Simulation summary

| compound | symmetry | case | theory | remark | result |
|---|---|---|---|---|---|
| Ge | - | Si<sub>Ge</sub>–S<sub>Ge</sub> complex, at the measured lattice, charge +1, spin 1/2, about Cs symmetry, nucleus: Ge with 4 Ge at 2.44 to 2.45 Å, 3.92 Å from the atom with the most spin, mean of 2 alike | hybrid DFT (HSE06) | the isotropic part lacks core polarization | principal ⁷³Ge hyperfine value (smallest in size) -15.8 MHz; principal ⁷³Ge hyperfine value (middle in size) -16.4 MHz; principal ⁷³Ge hyperfine value (largest in size) -20.4 MHz |
| first transition structure for aqueous HF<sub>2</sub>⁻ scission of the Si-Si bond of the silicon cluster model Si(OH)<sub>3</sub>-SiH(SiH<sub>3</sub>)<sub>2</sub> | - | 3 further explicit waters, etchant at 1 mol/L, associative path; at this point: Si-F forms | B3LYP-D4/C-PCM | - | Si-Si distance (bond to the leaving group) 2.330 Å; magnitude of the imaginary frequency 132 cm-1; Si-F distance (forming bond) 2.353 Å; angle between the forming bond and the bond to the leaving group 80 degrees |
| W on Ga's site with added H near the interface of amorphous Al2O3 on β-Ga2O3(-201) | - | β-Ga<sub>2</sub>O<sub>3</sub>, 2.3 Å from interface 1 | hybrid DFT (HSE06) | one site in one model; the passivant doesn't stay bonded at the defect; its depth differs with its charge; not checked against measurements | transition level above valence band of β-Ga2O3 (+4/+3) 2.34 eV; transition level above valence band of β-Ga2O3 (+3/+2) 3.10 eV |
| amorphous In-Ga-Zn oxide (In:Ga:Zn = 5:1:6) | - | O atom (neighbours Ga at 1.85 Å (which has 4 O), Zn at 1.94 Å (4 O), In at 2.14 Å (6 O)), defect-free, quenched sample 7, 1 eV broadening, energy scale calibrated to ZnO's measured peak | LAK with a full core hole on r2SCAN geometries | not checked against measurements; a learned potential made the glass | peak cross-section of the O K-edge absorption (1st of 2 peaks) 1.08 Mb; peak cross-section of the O K-edge absorption (2nd of 2 peaks) 0.89 Mb |
| tungsten silicide WSi<sub>2</sub> | I4/mmm | Y<sub>Si</sub> | RPBE on r2SCAN geometries | not checked against measurements; may not be converged with the cell's size | solution energy (against bulk Y and bulk Si) 3.32 eV |
| a-In-Zn-O (cation ratio In:Zn = 1:3) | - | O atom (bonded to 1 In and 3 Zn; 3.35 Å from the defect) (the higher in coupling of 2 such) at an O vacancy holding one H (charge -1; as H on metal; the missing O was bonded to 1 In and 3 Zn; nearest metals Zn at 1.5 Å, Zn at 1.9 Å, In at 2.2 Å, Zn at 2.7 Å and Zn at 2.9 Å) | DFT (r2SCAN) | such values missed their lab check; a learned potential made the glass; it may ionize in a larger cell; metals trap two of the electrons, and in HSE06 such forms are almost never as stable as charge +1 | quadrupole coupling C_Q of ¹⁷O -2.49 MHz; field-gradient asymmetry η 0.55 |
| hafnium zirconium oxide HfZrO<sub>4</sub> | Pc | Sr<sub>Hf</sub>–N<sub>O</sub> complex, polar orthorhombic phase, Hf and Zr in alternate (001) planes, charge +2, spin 1/2, on the O site with 2 Hf and 1 Zr at a mean 2.11 Å, about C1 symmetry, nucleus: Zr with 7 O at 2.05 to 2.44 Å, 3.3 Å from the atom with the most spin | hybrid DFT (HSE06) | the isotropic part is numerically unsure by about 3 MHz; the isotropic part lacks core polarization | isotropic ⁹¹Zr hyperfine coupling a -14.3 MHz |
| 4H-SiC | P6<sub>3</sub>mc | Sc<sub>Si</sub>–C<sub>Si</sub> complex, 4H polytype, charge -1, C1 symmetry, local vibrational mode: the 2nd highest of 5, mostly of atoms other than the defect's C, in a phonon gap | PBEsol at r2SCAN's lattice | its lab check passed, but had no case like this | harmonic wavenumber (96-site cell, one k-point) 697 cm-1 |
| amorphous In-Ga-Zn-O (In:Ga:Zn = 2:1:3) | - | Ga atom (bonded to 4 O; 3.24 Å from the defect) at interstitial H (charge +1; as a hydroxyl; nearest metals In at 2.7 Å, In at 2.8 Å, Zn at 2.8 Å, Zn at 2.8 Å and Ga at 3.1 Å) | HSE06 on r2SCAN geometries | such values missed their lab check; a learned potential made the glass; includes a lasting rearrangement of the glass | quadrupole coupling C_Q of ⁷¹Ga -16.9 MHz |
| hydroxyl-covered (0001) face of alpha-Al<sub>2</sub>O<sub>3</sub> with 15.3 bridged OH groups/nm² | - | band of the O-H stretch of OH bonded to two Al (the lower in wavenumber of 2 such; one mode per cell) at the reacting site before the step Ru(chd)(CO)3 → Ru(chd)(CO)2* + CO (chd = 1,3-cyclohexadiene), slab model with a cell area of 1.4 nm² | DFT-PBEsol | not checked against measurements; rough, from few k-points | infrared intensity (per cell, summed over both in-plane directions) 27 km/mol |
| magnesium oxide MgO | - | Ga<sub>Mg</sub>–B<sub>Mg</sub> complex, minimum-energy configuration at every charge state | hybrid DFT (HSE06) | not checked against measurements | change in formation energy at a hydrostatic volume change of -1.5% (charge 0) 220 meV; change in formation energy at a hydrostatic volume change of +1.5% (charge 0) -221 meV; change in formation energy at -2% biaxial strain in the (001) plane in the most favourable orientation (charge 0) 227 meV; change in formation energy at +2% biaxial strain in the (001) plane in the most favourable orientation (charge 0) -504 meV; change in formation energy at -1% strain under uniaxial stress along [110] in the most favourable orientation (charge 0) -37 meV; change in formation energy at +1% strain under uniaxial stress along [110] in the most favourable orientation (charge 0) -145 meV |
| [Zr(C<sub>6</sub>H<sub>5</sub>O<sub>3</sub>)(OH)<sub>3</sub>(H<sub>2</sub>O)]⁰(aq) | - | octahedral, singlet, ligand bound by 1 carbonyl O and 1 phenolic O; ligand, in any protonation state: maltolate | ωB97M-V/SMD//B3LYP-D4 with 12 explicit outer waters | - | total intrinsic atomic orbital charge on the outer waters -0.06 e |
| Cr monomer at a close-packed step on Al(100) | - | - | RPBE | the same calculation in r2SCAN+rVV10 missed its lab check on barriers | hopping barrier on the upper terrace 0.620 eV; hopping barrier along the step's foot 0.331 eV; barrier for descending the step by a hop, from its upper edge 0.856 eV; Ehrlich-Schwoebel barrier by a hop (descent saddle less terrace saddle) 0.196 eV; barrier for descending the step by exchange, from its upper edge 0.289 eV; Ehrlich-Schwoebel barrier by exchange (descent saddle less terrace saddle) -0.371 eV |
| layered hexagonal AlN co-doped with 8.33 cat% Ca and 8.33 cat% Hf, held flat | - | 0% biaxial strain relative to the wurtzite phase's (0001) plane, one Al<sub>40</sub>Ca<sub>4</sub>Hf<sub>4</sub>N<sub>48</sub> SQS cell | r2SCAN+rVV10 | - | volume per cation site 20.17 Å³; c/a ratio 1.418; mean in-plane stress (positive if tensile) -27.7 GPa |
| Re monomer on monolayer WS<sub>2</sub> | - | prior to any reaction with the substrate | HSE06+D3(BJ)//r2SCAN+rVV10 | the same calculation in r2SCAN+rVV10 missed its lab check; the intact adatom is only metastable | binding energy against the free atom (positive if bound) 1.08 eV |
| iridium oxide IrO<sub>2</sub> | P4<sub>2</sub>/mnm | vacancy-mediated migration of Li, substituting for Ir, as a complex with a vacant Ir site | DFT (r2SCAN) | this method missed its lab check; a structure wasn't relaxed in its final electronic state | activation energy of diffusion at a fixed vacancy concentration 4.26 eV |
| H-covered Si(001)-2×1 | - | band of the Si-H stretch of SiH bonded to two Si and Sn (one mode per cell) at the reacting site after the step H* + H* → H2(g) (at neighbouring atoms of two dimers in one row (Si-H and Sn-H)), 2.4 nm² cell | r2SCAN+rVV10 | the product may have lower forms | mean length of the stretching bonds 1.496 Å; Cartesian force constant between the bond's two atoms (along the bond) 15.8 eV/Å² |
| cubic In<sub>2</sub>O<sub>3</sub> | - | Ag<sub>In</sub>, charge -1, spin 1/2, on the In site with 6 O at a mean 2.19 Å, about C2 symmetry, nucleus: O with 3 In at 2.13 to 2.18 Å and 1 Ag at 2.29 Å, 2.29 Å from the atom with the most spin, mean of 2 alike | r2SCAN on HSE06 geometries | in a test radical the isotropic part was over 25% off the all-electron value | isotropic ¹⁷O hyperfine coupling a -38.9 MHz; axial ¹⁷O hyperfine coupling b (A∥ = a + 2b) -17.8 MHz |
| MFM capacitor at V = 0 (film: Pca21 HfO<sub>2</sub> (001), both electrodes: TiN (111) with Ti termination) | - | 8 cation planes thick, rock-salt TiN strained to fit the film, abrupt single-domain model, polarization counted from cubic fluorite, with 1/2 O removed for each outermost cation at its top interface, polarized away from the top interface | RPBE on r2SCAN+rVV10 geometries | the same calculation in HSE06 missed its lab check | electron barrier (interface that the polarization points away from) 1.14 eV; electron barrier (interface that the polarization points toward) 1.19 eV; hole barrier (interface that the polarization points away from) 3.42 eV; hole barrier (interface that the polarization points toward) 3.37 eV |
| α-cristobalite SiO<sub>2</sub>(101) surface with 4.9 single silanol groups/nm² | - | reaction Ge-O-H* + ZnEt2 → Ge-O-ZnEt* + C2H6 (next cycle's ligand exchange; following O-H* + GeCl4 → O-GeCl3* + HCl and then O-GeCl3* + H2O → O-GeCl2(OH)* + HCl and then O-GeCl2(OH)* + H2O → O-GeCl(OH)2* + HCl and then O-GeCl(OH)2* + H2O → O-Ge(OH)3* + HCl; the grafted Ge is bonded to one O of the surface), computational cell spanning 1.63 nm^2 | r2SCAN+rVV10 | other bonds change too | zero-point correction to the reaction energy (from the separated reactants to the separated products) 0.02 eV |
| Si2N2O | Cmc21 | Sb on Si's site, net spin 0 μB at charge -1 and 1 μB at charge -2 | hybrid DFT (HSE06) | one charge is never the lowest (negative U); the same atoms are lower as another defect | mass-weighted displacement ΔQ between the charge states (-1/-2) 4.91 amu^½ Å; largest displacement of an atom between the charge states (-1/-2) 0.58 Å |
| second intermediate in the aqueous cleavage of the Si-N bond of SiF<sub>3</sub>-N(SiH<sub>3</sub>)<sub>2</sub> (a cluster model of silicon nitride) by acid hydrolysis with H<sub>3</sub>O⁺ | - | 2 further explicit waters, etchant at 1 mol/L, associative path; at this point: adduct | B3LYP-D4/C-PCM | - | Si-N distance (bond to the leaving group) 1.856 Å; Si-O distance (new bond) 1.693 Å; angle between the new bond and the bond to the leaving group 118 degrees |
| gas-phase ion-pair formation e⁻ + YCl3(PMe3) → YCl2(PMe3)⁺ + Cl⁻ + e⁻ | - | - | r2SCAN-D4//ωB97X-D3(BJ) | not checked against measurements | thermochemical threshold energy at 0 K 7.36 eV |
| intermetallic Al<sub>3</sub>Sc | Pm-3m | L12 phase, uniaxially compressed along [111] with the remaining stresses relaxed to zero | DFT-PBEsol | not checked against measurements; in r2SCAN an instability sets in before the peak | ideal compressive strength (first peak of the true stress) 41.8 GPa; engineering compressive strain at the peak stress 19 % |